crystal	system	theory	remark	result
an adlayer of CHC on Ir(211)	1.09 nm² cell	RPBE//rev-vdW-DF2	-	mean reaction energy per adsorbate for forming the adlayer from CH$_4$(g) and H$_2$(g), at 0.9 nm⁻² 2.25 eV; mean reaction energy per adsorbate for forming the adlayer from CH$_4$(g) and H$_2$(g), at 2.7 nm⁻² 2.26 eV; mean reaction energy per adsorbate for forming the adlayer from CH$_4$(g) and H$_2$(g), at 3.7 nm⁻² 2.51 eV; mean reaction energy per adsorbate for forming the adlayer from CH$_4$(g) and H$_2$(g), at 5.5 nm⁻² 2.77 eV; mean reaction energy per adsorbate for forming the adlayer from CH$_4$(g) and H$_2$(g), at 6.4 nm⁻² 3.00 eV; mean reaction energy per adsorbate for forming the adlayer from CH$_4$(g) and H$_2$(g), at 7.3 nm⁻² 3.19 eV
an adlayer of atomic I on Mo/Si-terminated tetragonal MoSi2(110)	1.25 nm² cell	optB88-vdW//rev-vdW-DF2	not checked against measurements	E$_{form}$ per adsorbate (mean, 0.8 nm⁻², I2(g) reference) -1.80 eV; E$_{form}$ per adsorbate (mean, 1.6 nm⁻², I2(g) reference) -1.81 eV; E$_{form}$ per adsorbate (mean, 2.4 nm⁻², I2(g) reference) -1.80 eV; E$_{form}$ per adsorbate (mean, 3.2 nm⁻², I2(g) reference) -1.82 eV; E$_{form}$ per adsorbate (mean, 4.0 nm⁻², I2(g) reference) -1.82 eV; E$_{form}$ per adsorbate (mean, 4.8 nm⁻², I2(g) reference) -1.83 eV
adsorbed CH$_3$O on the (111) surface of nickel	surface cell area 0.85 nm²	r²SCAN+rVV10//rev-vdW-DF2	not checked against measurements; its magnetic state may differ from rev-vdW-DF2's	integral formation energy per adsorbate at 4.7 nm⁻² coverage, vs. CH$_4$(g), H$_2$O(g) and H$_2$(g) 0.26 eV; integral formation energy per adsorbate at 5.9 nm⁻² coverage, vs. CH$_4$(g), H$_2$O(g) and H$_2$(g) 0.44 eV; integral formation energy per adsorbate at 7.1 nm⁻² coverage, vs. CH$_4$(g), H$_2$O(g) and H$_2$(g) 0.53 eV; integral formation energy per adsorbate at 10.6 nm⁻² coverage, vs. CH$_4$(g), H$_2$O(g) and H$_2$(g) 0.97 eV
an adlayer of MoCp on Si-terminated Mo3Si(110)	2.03 nm² cell	r²SCAN+rVV10//rev-vdW-DF2	not checked against measurements; a forced packing, past saturation	E$_{form}$ per adsorbate (mean, 4.4 nm⁻², reference states Mo(s), CH$_4$(g), H$_2$(g)) 5.93 eV; E$_{form}$ per adsorbate (mean, 5.9 nm⁻², reference states Mo(s), CH$_4$(g), H$_2$(g)) 6.69 eV
NH adlayer on the Sc/Si-terminated ScSi(010) surface (c < a < b)	surface cell area 1.16 nm²	r²SCAN+rVV10//rev-vdW-DF2	not checked against measurements; the surface itself rearranges; at best metastable in rev-vdW-DF2; may be far too high, as forms that rebuild the surface were set aside	mean reaction energy per adsorbate for forming the adlayer from NH$_3$(g) and H$_2$(g), at 13.8 nm⁻² -0.40 eV
layer of N adatoms on Si-terminated ZrSi$_2$(021) (lattice parameters c < a < b)	surface cell area 0.92 nm²	rev-vdW-DF2	not checked against measurements	E$_{form}$ per adsorbate (mean, 1.1 nm⁻², N$_2$(g) reference) -1.23 eV; E$_{form}$ per adsorbate (mean, 4.4 nm⁻², N$_2$(g) reference) -1.10 eV
Al(CH$_3$)/Al$_3$Ta(110) adlayer system with Al termination	surface cell area 1.4 nm²	rev-vdW-DF2	not checked against measurements; at best metastable in rev-vdW-DF2	E$_{form}$ per adsorbate (mean, 12.9 nm⁻², reference states Al(s), CH$_4$(g), H$_2$(g)) 0.87 eV
surface-bound CH$_3$O on the mixed Al/Ir-terminated (110) plane of IrAl	surface cell area 1.02 nm²	rev-vdW-DF2	not checked against measurements	integral formation energy per adsorbate at 1.0 nm⁻² coverage, vs. CH$_4$(g), H$_2$O(g) and H$_2$(g) 0.32 eV; integral formation energy per adsorbate at 2.9 nm⁻² coverage, vs. CH$_4$(g), H$_2$O(g) and H$_2$(g) 0.32 eV; integral formation energy per adsorbate at 3.9 nm⁻² coverage, vs. CH$_4$(g), H$_2$O(g) and H$_2$(g) 0.37 eV; integral formation energy per adsorbate at 5.9 nm⁻² coverage, vs. CH$_4$(g), H$_2$O(g) and H$_2$(g) 0.41 eV
layer of I adatoms on the Al-terminated (100) surface of NiAl	surface cell area 1.0 nm²	rev-vdW-DF2	not checked against measurements	E$_{form}$ per adsorbate (mean, 1.0 nm⁻², I2(g) reference) -2.23 eV; E$_{form}$ per adsorbate (mean, 2.0 nm⁻², I2(g) reference) -2.24 eV; E$_{form}$ per adsorbate (mean, 3.0 nm⁻², I2(g) reference) -2.23 eV; E$_{form}$ per adsorbate (mean, 4.0 nm⁻², I2(g) reference) -2.23 eV; E$_{form}$ per adsorbate (mean, 5.0 nm⁻², I2(g) reference) -2.17 eV; E$_{form}$ per adsorbate (mean, 6.0 nm⁻², I2(g) reference) -2.10 eV
adlayer of Cp on Si-terminated C49-TiSi2(021) (axes a < c < b)	surface cell area 1.36 nm²	rev-vdW-DF2	not checked against measurements; the surface itself rearranges	mean reaction energy per adsorbate for forming the adlayer from CH$_4$(g) and H$_2$(g), at 3.7 nm⁻² 5.56 eV
Al-terminated θ-CuAl$_2$(001) with an adlayer of H atoms	surface cell area 1.46 nm²	optB88-vdW//rev-vdW-DF2	not checked against measurements; the surface itself rearranges	E$_{form}$ per adsorbate (mean, 13.7 nm⁻², H$_2$(g) reference) -0.12 eV; E$_{form}$ per adsorbate (mean, 16.4 nm⁻², H$_2$(g) reference) -0.12 eV; E$_{form}$ per adsorbate (mean, 24.0 nm⁻², H$_2$(g) reference) -0.07 eV
adlayer of tmm on Al/Ru-terminated RuAl(110)	1.01 nm² cell, tmm: trimethylenemethane	rev-vdW-DF2	not checked against measurements; a forced packing, past saturation	mean reaction energy per adsorbate for forming the adlayer from CH$_4$(g) and H$_2$(g), at 4.9 nm⁻² 4.13 eV; mean reaction energy per adsorbate for forming the adlayer from CH$_4$(g) and H$_2$(g), at 5.9 nm⁻² 4.69 eV